formula; symmetry; system; theory; remark; result
Sb atom inserted into amorphous TiN; -; inserted into the largest voids, then relaxed, average over sites; r2SCAN; "not checked against measurements; a learned potential made the glass; the glass settled further at some sites; an estimate, as the glass settled further at some sites"; solution energy (against bulk Sb) 2.49 eV
the reaction CHCHNH* → CHCHN* + H* on Ni/Si-terminated NiSi(010) (axes b < a < c); -; -; rev-vdW-DF2; this method missed its lab check; activation barrier from the adsorbed reactant 1.17 eV
reaction Ru(dmpd)2* → Ru(CH3C(CH)CHC(CH2)CH3)(dmpd)* + H* on Ru(10-15) precovered with 5.9 O per nm²; -; 1.69 nm² cell, dmpd: 2,4-dimethylpentadienyl; RPBE//rev-vdW-DF2; "the layer rearranges into a higher form than its reference, and a lower one may exist; the search may have missed a lower arrangement of the layer; it binds differently on the clean surface"; energy of the transition state less that on the clean surface, both relative to the gas 2.96 eV
[RuO2(C2O4)(H2O)] dissolved in water; -; "trigonal bipyramidal, triplet, ligand bound by 2 carboxyl O; ligand, in any protonation state: oxalate"; ωB97M-V/SMD//B3LYP-D4 with no outer waters; -; "lowest Wiberg bond order from Ru to the ligand's carboxyl O 0.45; highest Wiberg bond order from Ru to the ligand's carboxyl O 0.53; Wiberg bond order from Ru to oxo 1.55; Wiberg bond order from Ru to water 0.29"
glassy InGaZnO4; -; reaction In-O + HF → In-F + H-O of one molecule with one In-O bond, one bond picked for a low TS: In–O = 2.12 Å, attacked In CN 6 (O), leaving O with 1 Zn and 2 In, angles to bond 116° and 138°, in the product; r2SCAN+rVV10; "a learned potential made the glass; other bonds change too; the molecule falls apart with no barrier; the attacked bond doesn't fully break"; "Bader charge of the attacked In 1.99 e; Bader charge of the leaving O -1.29 e; Bader charge of the molecule's F -0.81 e; Bader charge of the transferred H 0.64 e"
BeTe; F-43m; tensile axis ∥ [110], all other σij = 0; r2SCAN; -; "true tensile stress (at 15% tensile strain) 10.0 GPa; true tensile stress (at 17.5% tensile strain) 10.8 GPa; true tensile stress (at 20% tensile strain) 11.3 GPa; true tensile stress (at 22.5% tensile strain) 11.6 GPa; true tensile stress (at 25% tensile strain) 11.7 GPa; true tensile stress (at 27.5% tensile strain) 11.7 GPa"
borophosphosilicate glass with three B and two P to 14 Si (modelled as Si28B6P4O75); -; reaction P-O + H2S → P-SH + H-O of one molecule with one P-O bond, at one 1.57 Å bond picked for a low transition state and for a low product, with the attacked P bonded to 4 O, and the leaving O to 1 P and 1 Si at an angle of 151° to the bond; rev-vdW-DF2 on r2SCAN+rVV10 geometries; "the same calculation in r2SCAN+rVV10 missed its lab check on reaction energies; the glass is a bond-switching model"; reaction energy (from the free gas and the empty glass, negative if favourable) -0.05 eV
a-InGaZnO (In:Ga:Zn = 1:3:6); -; Zn atom (bonded to 4 O at 1.92 to 2.06 Å), undefected host, quenched structure no. 5; r2SCAN with semicore states; "such values missed their lab check; a learned potential made the glass; the sign means little, as η is near 1"; quadrupole coupling C_Q of ⁶⁷Zn 14.8 MHz